Computed values

r2SCAN meta-GGA gives the Li-Au-Cd-Al compound Li₄Au₂CdAl [P4̄m2, #115] an average Li Bader charge of 0.85 e, an average Au Bader charge of -2.19 e, an average Cd Bader charge of -0.29 e and an average Al Bader charge of 1.27 e. r2SCAN meta-GGA predicts that the calcium ruthenium boride CaRu₂B₂ [I4/mmm, #139] has an average Ca Bader charge of 1.46 e, an average Ru Bader charge of -0.44 e and an average B Bader charge of -0.29 e. r2SCAN+U predicts that KNaNpBr6 [P-31c] has an average K Bader charge of 0.87 e, an average Na Bader charge of 0.88 e, an average Np Bader charge of 2.20 e and an average Br Bader charge of -0.66 e. r2SCAN+U gives the magnesium manganese gallium oxide MgMnGa₂O₆ [R3, #146] an average Mg Bader charge of 1.76 e, an average Mn Bader charge of 2.03 e, an average Ga Bader charge of 2.00 e and an average O Bader charge of -1.30 e. r2SCAN+rVV10 predicts that ZrBr₂ (zirconium(II) bromide) [P1̄, #2] has an average Zr Bader charge of 1.30 e and an average Br Bader charge of -0.65 e. r2SCAN+rVV10 predicts that the barium copper silver antimonide Ba₂CuAgSb₂ [P6̄m2, #187] has an average Ba Bader charge of 1.32 e, an average Cu Bader charge of -0.18 e, an average Ag Bader charge of -0.37 e and an average Sb Bader charge of -1.04 e. r2SCAN meta-GGA predicts that the tantalum chromium iron carbide Ta₆Cr₃Fe₃C₂ [Imm2, #44] has an average Ta Bader charge of 1.09 e, an average Cr Bader charge of -0.12 e, an average Fe Bader charge of -0.66 e and an average C Bader charge of -2.11 e. r2SCAN meta-GGA gives the Hf-Ni-Ru compound Hf₄NiRu₃ [Pmmm, #47] an average Hf Bader charge of 1.53 e, an average Ni Bader charge of -1.14 e and an average Ru Bader charge of -1.66 e. r2SCAN meta-GGA predicts that the nickel iridium selenide NiIr₂Se₄ [Fd3̄m, #227] has an average Ni Bader charge of 0.35 e, an average Ir Bader charge of 0.24 e and an average Se Bader charge of -0.21 e. r2SCAN meta-GGA gives the scandium nickel silicide Sc₁₂Ni₆Si [Im3̄, #204] an average Sc Bader charge of 1.26 e, an average Ni Bader charge of -1.94 e and an average Si Bader charge of -2.54 e. r2SCAN meta-GGA gives ZrCoSn [P-62m] an average Zr Bader charge of 1.46 e, an average Co Bader charge of -1.04 e and an average Sn Bader charge of -0.42 e. r2SCAN meta-GGA predicts that the barium americium osmium oxide Ba₂AmOsO₆ [Fm3̄m, #225] has an average Ba Bader charge of 1.58 e, an average Am Bader charge of 2.09 e, an average Os Bader charge of 2.26 e and an average O Bader charge of -1.25 e.